DFT results

Ca8SnGeP2 in I4/mmm, at 3 GPa by HSEsol → theoretical band gap 0.00 eV
CaB2C2 in I4/mcm by DFT (r2SCAN) → theoretical band gap 0.69 eV